Simulation summary

Formula; Space group; System; Method; Remark; Defect formation enthalpy ΔH_f [eV]
In3GaTe3S; Cm; neutral S antisite on the In site (4-fold site), 32-atom cell, chemical potentials of the pure elements; DFT-LDA; doubtful: it includes the strain energy of another functional's geometry; 1.86
MgIn7; Fm-3m; neutral Mg antisite on the In site (next to 12 In), 32-atom cell, Mg-rich growth conditions; DFT-LDA; doubtful: it includes the strain energy of another functional's geometry; -0.30
AuAgCu2; Pmmm; neutral vacancy on the Cu sublattice, 32-atom cell, chemical potentials of the pure elements; HSE; doubtful: it includes the strain energy of another functional's geometry; 0.54
MgPd4Zn3; P4/mmm; neutral Pd-on-Zn antisite (site 2 of 3), 32-atom cell, from the pure elements; GGA-PBEsol; -; 0.31
Au5Ag4Zn4; P-1; neutral vacancy on the Zn sublattice, 26-atom cell, chemical potentials of the pure elements; DFT-LDA; doubtful: it includes the strain energy of another functional's geometry; 1.51
Ba2AgO6I; R-3; neutral vacancy on the Ba sublattice, 40-atom cell, chemical potentials of the pure elements; r2SCAN+D3(BJ)-ATM; -; 9.30
W2IrCo; P4/mmm; neutral Ir antisite on the Co site, 32-atom cell, chemical potentials of the pure elements; PET-OMat-S (machine-learned potential); -; -0.56
HfAu5; C2/m; neutral Au vacancy (site 2 of 3), 36-atom cell, Au-rich; HSE; doubtful: it includes the strain energy of another functional's geometry; 1.05
MgYSn2; P4/mmm; neutral Mg vacancy, 32-atom cell, from the pure elements; HSE; doubtful: it includes the strain energy of another functional's geometry; 0.67
LaIrIn4; Pmma; neutral La vacancy, 24-atom cell, from the pure elements; HSE; doubtful: it includes the strain energy of another functional's geometry; 2.91
Si5C7; Pm; neutral Si vacancy (site 4 of 5), 24-atom cell, Si-rich; GGA-PBEsol; -; 2.71
MnFeAl2; Cmcm; neutral Al antisite on the Fe site, 32-atom cell, chemical potentials of the pure elements; GGA-PBEsol; -; 1.16
NbCo4Ni; F-43m; neutral Nb vacancy, 24-atom cell, from the pure elements; r2SCAN-L; doubtful: it includes the strain energy of another functional's geometry; 3.58
Ti2Hf2MoC5; R-3m; neutral B interstitial defect, 40-atom cell, chemical potentials of the pure elements; GGA-PBEsol; -; 2.10
NbFe2Pd9; P4/mmm; neutral vacancy on the Pd sublattice (site 1 of 4), 48-atom cell, chemical potentials of the pure elements; GGA-PBEsol; not the ground state; 2.03
V3Ru; Fm-3m; neutral vacancy on the Ru sublattice, 32-atom cell, Ru-rich growth conditions; DFT-LDA; doubtful: it includes the strain energy of another functional's geometry; 4.81
Ni6In2SnSb; Pmm2; neutral vacancy on the In sublattice (site 1 of 2), 30-atom cell, chemical potentials of the pure elements; HSE; doubtful: it includes the strain energy of another functional's geometry; 3.14
Y3O; P6322; neutral vacancy on the Y sublattice, 24-atom cell, Y-rich growth conditions; r2SCAN+SOC; -; 1.98
Ta2V3W; R-3m; neutral Ta antisite on the W site, 24-atom cell, chemical potentials of the pure elements; PET-MAD-S 1.6 (machine-learned potential); -; 0.45
Ba2CuBiO6; I4/mmm; neutral vacancy on the Cu sublattice, 40-atom cell, chemical potentials of the pure elements; r²SCAN; -; 4.89
CaRu2P2; I4/mmm; neutral C interstitial, 25-atom cell, from the pure elements; r2SCAN+rVV10; -; 1.95
NaCr5Se8; C2/m; neutral interstitial Se, 28-atom cell, chemical potentials of the pure elements; HSE; doubtful: it includes the strain energy of another functional's geometry; 1.36
Ti2Te3; R-3; neutral vacancy on the Ti sublattice (6-fold site), 30-atom cell, Te-rich growth conditions; MS0; doubtful: it includes the strain energy of another functional's geometry; -0.36
TiCo2Cu; P4/mmm; neutral vacancy on the Co sublattice, 32-atom cell, chemical potentials of the pure elements; r²SCAN; doubtful; 1.60
La2PdCu3Ge4; P-4m2; neutral Pd-on-Cu antisite (5-fold site), 30-atom cell, from the pure elements; GGA-PBEsol; -; -0.79
Ti2MoPd; Fm-3m; neutral Pd antisite on the Ti site, 32-atom cell, chemical potentials of the pure elements; AM05; doubtful: it includes the strain energy of another functional's geometry; 1.24
Ti7Nb3Ga3Sb3; P-62m; neutral Ti vacancy (8-fold site), 32-atom cell, from the pure elements; HSE; doubtful: it includes the strain energy of another functional's geometry; 1.92
Nb3Au; Pm-3n; neutral Au vacancy, 32-atom cell, Au-rich; GGA-PBEsol; -; 3.75
InGa6P7; Imm2; neutral P vacancy (site 3 of 4), 28-atom cell, from the pure elements; r²SCAN; -; 3.18
ScInN2; P1; neutral Cu interstitial, 24-atom cell, from the pure elements; TPSS; doubtful: it includes the strain energy of another functional's geometry; 3.04
Mg2Ir5ZnB2; P4/mbm; neutral Ir-on-Zn antisite, 40-atom cell, from the pure elements; PET-OMat-S (machine-learned potential); -; 0.86
CaAgF4; C2/c; neutral interstitial F, 24-atom cell, chemical potentials of the pure elements; r²SCAN; -; -1.29